Simulation summary

- pristine Co(0001), surface Co atom (bonded to 9 Co, and to Ge of the adsorbate; level with the adsorbate-free surface's top heavy atom) beside the adsorbed product of the step GeH4 → GeH3* + H*, coverage = 1.19/nm2: r2SCAN ΔSCF on r2SCAN+rVV10 geometries (remark: its lab check passed, but had no case like this; the product may have lower forms; about the mean of a spin-split line) core-level Co 2p3/2 binding-energy shift (relative to the substrate's own line) -0.09 eV, initial-state part of the Co 2p3/2 shift (relative to the substrate's own line) -0.09 eV, final-state (screening) part of the Co 2p3/2 shift (relative to the substrate's own line) 0.00 eV
- SiFI3* scission to SiI3* + F* on Si-terminated ZrSi2 (021) (axis convention c < a < b): optB88-vdW//rev-vdW-DF2 (remark: the same calculation in rev-vdW-DF2 missed its lab check; the path may rise further; only an estimate, as no saddle converged; further bonds break past the saddle) activation barrier from the adsorbed reactant 0.01 eV, energy of the transition state relative to the gas-phase reactant -0.91 eV
- amorphous In-Ga-O with In:Ga = 2:1, O atom (bonded to 2 In and 1 Ga; 3.39 Å from the defect) at an O vacancy (charge +2; the missing O was bonded to 2 In and 1 Ga; nearest metals Ga at 1.9 Å, In at 2.5 Å, In at 2.8 Å, In at 3.2 Å and In at 3.6 Å): LAK on r2SCAN geometries (remark: such values missed their lab check; a learned potential made the glass; includes a lasting rearrangement of the glass) quadrupole coupling C_Q of ¹⁷O 4.94 MHz
- gaseous MgCp(OSiMe3), name: (cyclopentadienyl)(trimethylsiloxo)magnesium: ωB97X-D3(BJ) zero-point energy 5.452 eV
- Sr- and Ta-codoped o-Hf0.5Zr0.5O2 (Pca2₁), Sr at 3.12% and Ta at 6.25% of the cation sublattice, relaxed lattice parameters and positions (zero stress), one Zr15Hf14Ta2SrO64 SQS, no configurational averaging: r2SCAN+rVV10 mean Born effective charge of Ta 6.24 e, mean Born effective charge of Hf 5.27 e, mean Born effective charge of Zr 5.33 e, mean Born effective charge of Sr 2.65 e, mean Born effective charge of O -2.64 e
- aqueous cleavage of the Si-O bond of Si(OH)2-O in the ring Si(OH)2O(SiH2O)2 (a cluster model of strained SiO2) by HF with HCl, associative mechanism, 3 additional explicit waters, preformed etchant complex at 1 mol/L: r2SCAN-D4/SMD//B3LYP-D4 (remark: this method missed its lab check; in ωB97M-V/SMD it lies below a neighboring minimum, so is no barrier from that side) Gibbs energy of the third transition state relative to the separated reactants (Si-O breaks and H transfer, 25 °C) 36.5 kJ/mol
- Si2H6* dissociation to SiH3SiH2* + H* on the Ru/Si termination of CsCl-type RuSi(110), Si-precovered at 14.4 nm⁻², 0.97 nm² of surface per periodic cell: RPBE//rev-vdW-DF2 (remark: not checked against measurements; the surface itself rearranges) reaction energy (each species adsorbed separately) -0.45 eV
- amorphous In-Ga-O with In:Ga = 1:5, O atom (bonded to 3 Ga at 1.89 to 1.94 Å), sample 4, generated by quenching, no defect introduced: DFT-r2SCAN (remark: such values missed their lab check; a learned potential made the glass) quadrupole coupling C_Q of ¹⁷O 4.89 MHz, field-gradient asymmetry η 0.46